Calculated properties

Task: estimate the hybrid DFT (HSE06) result for CaIn2P2 in P6_3/mmc, no. 194.
Answer: calculated energy band gap 1.1 eV